| Compound | Space group | Functional | Remark | Ti2CoIn–Ti2FeIn mixing energy (C2/m endmembers as reference) [meV per atom] |
|---|---|---|---|---|
| Ti8FeCo3In4 intermetallic | P1 | vdW-DF-C09 | doubtful: it includes the strain energy of another functional's geometry | 2.189 |
| Ti4FeCoIn2 intermetallic | P-1 | HSE06 | doubtful: it includes the strain energy of another functional's geometry | 17.22 |